1. Si₂N₂O (Cmc2₁, No. 36), +0.5% biaxial strain in the (001) plane: revPBE+D3(BJ) average electron effective mass 0.47 m₀
2. NbTi₂MoS₈ (P6̄m2, No. 187), -0.8% uniaxial strain along [11-20]: PBE+D3(BJ) mean atomic volume 18.0 Å^3/atom
3. GeTiCSn (P3m1, No. 156): GGA-PBEsol theoretical density 5.742 g/cm³, ⟨d_NN⟩ 2.180 Å, lattice parameter along the a axis 3.375 Å, c-axis length 7.366 Å, average distance from the Ti site to its first coordination shell 1.958 Å
4. ordered Sn₀.₂₅Ge₀.₇₅O (Pm, No. 6): r²SCAN theoretical bandgap 1.15 eV
5. HfZr2TiO8 (Cmm2), -1.5% biaxial strain in the (001) plane: r²SCAN lattice parameter along the a axis 6.661 Å, unit-cell edge length b 6.672 Å, c-axis length 6.421 Å, theoretical density 6.248 g/cm³, ⟨d_NN⟩ 2.009 Å, minimum first-shell coordination distance d_min of O 1.968 Å
6. ordered Sc₀.₇₅In₀.₂₅N (C2/m, No. 12): GGA-PBE lowest Γ-point phonon frequency excluding acoustic modes (imaginary reported as negative) 128.8 cm-1, one-third of the trace of the high-frequency dielectric tensor 9.675, mean long-wavelength refractive index 3.111
7. beta-Si3N4 (P63/m): GGA-PBEsol lattice parameter along the a axis 7.648 Å, c-axis length 2.919 Å, theoretical density 3.151 g/cm³, ⟨d_NN⟩ 1.741 Å [lab value: a = 7.606 Å (β), density = 3200 kg/m³ (β)]
8. Zr₆PdZn (Pm3̄, No. 200): SevenNet-0 (machine-learned potential) compression modulus 98 GPa
9. 8H-ZnS (P6₃mc, No. 186), -1.5% biaxial strain in the (0001) plane: GLLB-SC theoretical bandgap 3.78 eV [lab value: unstrained ZnS (8H, P63mc): band gap = 3.83 eV]
10. MoSeTe (R3m): SevenNet-0+D3(BJ) (machine-learned potential) G_VRH 18.53 GPa, Young's modulus (Voigt–Reuss–Hill average) 49.78 GPa, C11 115.4 GPa, C12 68.01 GPa, C13 21.36 GPa, C33 65.75 GPa
11. B₃InN₂As₂ (P3m1, No. 156): r²SCAN (remark: doubtful: it includes the strain energy of another functional's geometry) heat of formation 0.10 eV atom⁻¹
12. ScInO₃ (R32, No. 155), +3% biaxial strain in the (0001) plane, other dimensions held: mBJ directional harmonic mean hole mass ⟨1/m_h*⟩⁻¹ 1.832 m₀
13. Mn₃Fe₃Sn₂ (P6̄m2, No. 187): GGA-PBEsol mean atomic volume 13.2 Å^3/atom
14. MgFeTe2 (P-4m2): GGA-PBEsol (remark: not the ground state) D(E_F) 1.567 states/eV per atom, mean Fermi velocity ⟨v_F⟩ 0.665 10⁵ m/s, spin polarization near the Fermi level -91.83 %, max. atomic spin moment m_s 3.217 μ_B
15. PdCu₂In₃ (R3m, No. 160), at 4 GPa: GGA-PBE mean atomic volume 19.0 Å^3/atom
16. InI (Pm-3m): GGA-PBE theoretical density 5.292 g/cm³, ⟨d_NN⟩ 3.666 Å, lattice parameter along the a axis 4.233 Å, average nearest-neighbor distance at the 8-coordinate In site 3.666 Å [lab value: InI (Cmcm): density = 5.32 g/cm³]